Relaxed structures from a DFT study of the aqueous cleavage of the Ti-N bond of Ti(OOH)(OH)2-NHTi(OH)3 (a cluster model of titanium nitride in peroxide) by F⁻; 3 further explicit waters

They can include metastable forms and fragments. Learned potentials proposed many of the starting structures.

An intermediate (1 F, 13 H, 1 N, 10 O and 2 Ti atoms, charge -1, singlet), relaxed in B3LYP-D4 in a continuum of water:
27
pbc="F F F"
O -0.178 -0.627 1.851
O -0.38 -0.65 0.422
Ti 1.16 -0.439 -0.802
O 2.278 0.193 0.272
O 1.413 -2.588 -0.511
N 0.39 1.435 -1.39
Ti -1.236 1.89 -0.053
O -2.405 0.866 -1.173
O -1.879 1.358 1.698
O -1.644 3.483 -0.298
F 2.099 -0.77 -2.408
O 0.531 -3.251 1.929
O 0.719 2.325 1.152
O -0.784 -1.1 -2.129
H -0.844 0.08 2.095
H 2.289 -2.953 -0.708
H 1.157 -2.914 0.398
H 0.036 1.415 -2.348
H 1.112 2.159 -1.369
H -2.092 2.039 2.352
H -2.97 1.329 -1.808
H 0.209 -2.339 2.118
H 1.222 -3.419 2.587
H 1.378 1.607 0.978
H 0.531 2.275 2.102
H -0.627 -0.966 -3.076
H -1.485 -0.439 -1.881

The products' complex (1 F, 13 H, 1 N, 10 O and 2 Ti atoms, charge -1, singlet), relaxed in B3LYP-D4 in a continuum of water:
27
pbc="F F F"
O 0.624 0.569 2.692
O 0.494 1.691 1.752
Ti 2.204 0.858 1.644
O 2.824 2.225 0.474
O -0.609 0.941 -0.622
N -3.136 -0.123 -0.271
Ti -1.264 -1.112 -1.018
O -1.537 -0.893 -2.641
O 0.625 -1.636 -0.948
O -2.069 -2.796 -0.638
F 3.478 0.873 2.969
O -0.998 -1.233 1.492
O 1.653 1.648 -1.942
O 2.345 -0.611 0.647
H 2.506 3.132 0.605
H 0.184 1.176 -1.174
H -0.331 1.168 0.301
H -3.258 0.824 -0.635
H -3.976 -0.653 -0.514
H 1.057 -1.73 -1.81
H -2.552 -3.233 -1.355
H -0.381 -0.608 1.953
H -0.666 -2.116 1.707
H 2.078 0.857 -2.307
H 2.165 1.854 -1.118
H -3.113 -0.053 0.75
H 1.651 -1.02 0.007

The reactants' complex (1 F, 13 H, 1 N, 10 O and 2 Ti atoms, charge -1, singlet), relaxed in B3LYP-D4 in a continuum of water:
27
pbc="F F F"
O -0.545 -0.055 -2.403
O 0.223 -1.289 -2.509
Ti 1.52 -0.964 -1.155
O 2.663 -2.143 -1.325
O 2.404 0.619 -2.286
N 0.265 -1.769 0.361
Ti -1.335 -0.679 1.216
O -2.212 -0.603 -0.489
O -0.434 0.71 1.548
O -1.519 -1.83 2.683
F 2.451 2.583 -0.783
O -3.325 0.081 1.909
O -0.183 2.924 -0.208
O 1.955 0.389 0.427
H -1.259 -0.288 -1.724
H 2.484 1.506 -1.778
H 3.268 0.429 -2.682
H 0.874 -2.056 1.134
H -0.12 -2.645 -0.008
H -0.329 2.162 0.394
H -0.967 -1.726 3.473
H -2.943 -1.206 -0.691
H -3.387 0.296 2.854
H -3.669 0.857 1.436
H 0.769 2.858 -0.449
H 1.123 0.542 0.96
H 2.226 1.297 0.094

The reactants' complex (1 F, 13 H, 1 N, 10 O and 2 Ti atoms, charge -1, singlet), relaxed in B3LYP-D4 in a continuum of water:
27
pbc="F F F"
O -1.02 -0.076 -2.181
O 0.098 -0.849 -2.706
Ti 1.447 -0.43 -1.431
O 2.848 -1.046 -2.046
O 1.482 1.6 -2.125
N 0.772 -1.964 -0.105
Ti -0.9 -1.567 1.133
O -2.034 -1.719 -0.461
O 0.295 -0.454 2.21
O -1.194 -2.93 2.027
F 0.972 2.954 -0.088
O -1.316 2.5 1.079
O -2.242 0.068 1.515
O 1.794 0.572 0.393
H -1.485 -0.743 -1.57
H 1.267 2.275 -1.393
H 2.302 1.891 -2.554
H 1.559 -2.239 0.491
H 0.576 -2.782 -0.69
H -3.036 0.031 0.959
H 0.759 -0.903 2.931
H -2.173 -2.613 -0.807
H -1.302 3.034 1.888
H -0.44 2.673 0.633
H -1.848 0.985 1.373
H 1.273 0.191 1.18
H 1.545 1.54 0.346

An intermediate (1 F, 13 H, 1 N, 10 O and 2 Ti atoms, charge -1, singlet), relaxed in B3LYP-D4 in a continuum of water:
27
pbc="F F F"
O 1.13 2.749 -0.502
O 0.031 2.211 -1.256
Ti -1.545 1.124 -0.143
O -2.853 1.356 -1.125
O -2.066 -0.052 1.283
N -0.518 -0.546 -1.024
Ti 1.364 -0.882 -0.286
O 1.638 0.564 0.883
O 2.413 -0.742 -1.587
O 1.363 -2.541 0.556
F -1.396 2.636 0.956
O 1.403 1.202 -3.2
O -1.293 -2.733 1.581
O -0.025 0.286 3.076
H 1.397 1.969 0.079
H 0.869 0.782 -3.892
H -2.996 -0.055 1.557
H -1.115 -1.364 -0.863
H 1.108 0.513 1.72
H -0.475 -0.422 -2.04
H 1.847 -3.327 0.26
H 1.838 0.454 -2.71
H -0.837 0.126 2.533
H 0.492 1.809 -2.073
H -1.566 -1.795 1.462
H -0.37 -2.757 1.254
H 0.163 -0.565 3.5

An intermediate (1 F, 13 H, 1 N, 10 O and 2 Ti atoms, charge -1, singlet), relaxed in B3LYP-D4 in a continuum of water:
27
pbc="F F F"
O 3.102 -0.078 -1.976
O 1.722 0.261 -1.743
Ti 0.47 -1.499 -1.008
O 0.145 -2.117 -2.511
O -0.535 -2.641 0.152
N -0.985 0.087 -0.949
Ti -1.672 0.979 0.841
O -0.835 0.652 2.548
O -0.616 2.544 0.508
O -3.244 1.535 0.806
F 2.256 -2.165 -0.718
O 1.89 2.313 -0.22
O -2.411 -1.1 1.158
O 1.232 -0.528 1.216
H 3.152 -0.937 -1.488
H 2.139 3.095 -0.736
H -0.971 -3.402 -0.26
H -1.787 -0.339 -1.425
H 1.657 -1.266 1.676
H -0.686 0.839 -1.577
H -1.291 0.088 3.189
H 0.938 2.469 0.069
H -3.226 -1.287 0.666
H 1.789 1.078 -1.122
H 0.556 -0.173 1.847
H -1.736 -1.769 0.833
H -1.052 3.36 0.224
